First-principles data

When Ga3BAs4 (space group Cm, monoclinic) is calculated with GFN1-xTB (tight binding), the shear modulus (Hill average) is 35.57 GPa, the Young's modulus (Hill average) is 91.34 GPa, the Poisson's ratio (Hill average) is 0.284, the Vickers hardness (empirical estimate) is 5.371 GPa, the longitudinal speed of sound in a polycrystal is 4.793 km/s and the transverse speed of sound in a polycrystal is 2.632 km/s. We ran PBEsol+DMFT on SrCuO6I (space group P-31c, trigonal) (under biaxial strain of -2% in the (0001) plane) and found that its largest lasting moment of a d shell in the paramagnet is 1.570 μB and its largest instantaneous moment of a d shell is 1.662 μB. When URh5Al2 (space group I4/mmm, tetragonal) is calculated with DFT-LDA, the formation energy is -0.81 eV per atom. We ran SevenNet-l3i5 (machine-learned potential) on VSiP (space group P4/nmm, tetragonal) (in the TaSiP lattice) and found that its elastic constant C44 is 50.94 GPa, its Poisson's ratio (Hill average) is 0.332, its longitudinal speed of sound in a polycrystal is 7.452 km/s, its transverse speed of sound in a polycrystal is 3.741 km/s and its elastic Debye temperature is 502.6 K. We ran rSCAN on Cs2CdClI3 (space group Immm, orthorhombic) and found that its formation energy is -1.54 eV per atom. When C10H12Sb2O4 (space group P-1, triclinic) is calculated with HSE06+D3(BJ), the calculated smallest direct gap is 4.751 eV. We ran PET-MAD-S 1.6 (machine-learned potential) on Y3GaO6 (space group Cmc21, orthorhombic) (under biaxial strain of +2% in the (001) plane) and found that its energy relative to the unstrained cell is 8.633 meV/atom and its mean in-plane stress, positive in tension is 4.997 GPa. When PdTe5 (space group C2/m, monoclinic) (under biaxial strain of +1% in the (001) plane) is calculated with WC, the calculated band gap is 0.00 eV. We ran DFT (PBEsol) on Zr3NbTi2Ge4 (space group Amm2, orthorhombic) (under biaxial strain of -1.6% in the (100) plane) and found that its density of states within about 0.2 eV of the Fermi level is 0.853 states/eV per atom, its energy relative to the unstrained cell is 7.264 meV/atom and its mean in-plane stress, positive in tension is -4.175 GPa. We ran r2SCAN meta-GGA on Ag2Bi2ZrO4Se2 (space group I4/mmm, tetragonal) ((001)-plane biaxial strain: +1.5%, cell clamped out of plane) and found that its calculated band gap is 0.85 eV. We ran HSE06+D3(BJ) on ZrW2MoSe3S5 (space group Pm, monoclinic) (uniaxial strain ε = +1% along [100]) (remark: doubtful: the average over energy may be far from the value at the Fermi level itself, and can even change the other way) and found that its density of states within about 0.4 eV of the Fermi level is 0.155 states/eV per atom. When Gd2Pd6In (space group P-3m1, trigonal) (uniaxial strain ε = -1.5% along [0001]) is calculated with HSE06 hybrid DFT, the volume is 19.1 Å³ per atom. We ran DD-r²SCANH on LiBSe2 (space group I-42d, tetragonal) (uniaxial strain ε = -1.5% along [001]) and found that its onset of strong absorption (10 per μm) is 5.033 eV, its reflectance at 589 nm is 17.54 %, its refractive index at 589 nm is 2.441, its extinction coefficient at 589 nm is 0.000, its refractive index at 193 nm is 3.136 and its extinction coefficient at 193 nm is 1.634. We ran DFT (PBEsol) on BiSbTe (space group P4/nmm) (remark: without LO-TO splitting) and found that its highest zone-center phonon frequency is 96 cm⁻¹. We ran HSE06 hybrid DFT on In3Ga3Sb5As (space group Pm, monoclinic) and found that its calculated smallest direct gap is 0.392 eV and its hole mass (harmonic mean over directions) is 0.076 m_e. We ran GW (G₀W₀@HSE06) on SrCu2SiSe4 (space group I222) and found that its calculated band gap is 1.43 eV. When C13H10N4O5 (space group C2, monoclinic) (P = 1 GPa) is calculated with HSE06+D3(BJ) (remark: doubtful), the mean electron effective mass is 2.93 electron masses. We ran MS-B86bl on In3B5N6As2 (space group Pmm2, orthorhombic) and found that its density of states within about 0.4 eV of the Fermi level is 0.307 states/eV per atom. When PuPt (space group R-3m, rhombohedral) is calculated with MACE-MPA-0 (machine-learned potential) (remark: not the ground state), the lowest optical phonon at the zone centre (negative if imaginary) is 48.65 cm⁻¹. When Ba3Cu6SiGe2 (space group C2/m, monoclinic) (C2/m site ordering, fraction of unlike pairs = 67%) is calculated with HSE06 hybrid DFT, the calculated band gap is 0.00 eV. We ran DFT-LDA on LiHg2TlS4 (space group I-42m, tetragonal) and found that its formation energy is -0.51 eV per atom. When In2Al5P6As (space group R3m, rhombohedral) is calculated with DFT (PBEsol), the hole mass (harmonic mean over directions) is 0.317 m_e and the median energy of the optical transitions is 4.389 eV. When CuSbTe2 (copper antimony ditelluride) (space group Amm2, orthorhombic) is calculated with DFT-LDA, the density of states within about 0.2 eV of the Fermi level is 0.415 states/eV per atom and the mean Fermi velocity is 7.256 10⁵ m/s. When C5H6N4O (space group P21) is calculated with HSE06+D3, the calculated smallest direct gap is 3.377 eV. We ran DFT (PBEsol) on Cs2CaClI3 (space group Immm, orthorhombic) and found that its elastic Debye temperature is 114.7 K. We ran optB86b-vdW on C24H15F6O8PS8 (space group P-1, triclinic) and found that its calculated band gap is 0.15 eV. We ran GLLB-SC on ordered Mg0.5Hg0.25Zn0.25S (space group Cm, monoclinic) and found that its calculated band gap is 2.64 eV. When CaLiBi (space group P4/nmm, tetragonal) is calculated with HSE03, the calculated smallest direct gap is 1.250 eV. We ran SCAN on Ti2Mo2AgCu3 (space group P4mm, tetragonal) and found that its density of states within about 0.2 eV of the Fermi level is 0.986 states/eV per atom. We ran r2SCAN meta-GGA on Ag3Cd2AsO6 (space group C2/m, monoclinic) (+1.2% [010]/[100] shear strain) and found that its energy relative to the unstrained cell is 0.249 meV/atom and its shear stress is 0.473 GPa. We ran SCAN on HfIr (space group P4/mmm) (on the lattice of NbIr) and found that its density of states within about 0.2 eV of the Fermi level is 0.674 states/eV per atom and its mean Fermi velocity is 6.998 10⁵ m/s. We ran DFT-LDA on Ba6SnO8 (space group Fm-3m, cubic) and found that its formation energy is -2.80 eV per atom.